Simulation summary

TlCoRhO4 (Pnma) was studied in r2SCAN, where its enthalpy of formation equals -0.9 eV per atom.
Na₄Mg₄RhBi₃ (C2/m) was studied in r2SCAN, where its enthalpy of formation equals -0.3 eV per atom.
Within r²SCAN+U, LuWO5 (C2/c) is found to have an enthalpy of formation of -2.5 eV per atom.
Within r2SCAN, Sr₃LuInO₆ (R3̄c) is found to have an enthalpy of formation of -2.9 eV per atom.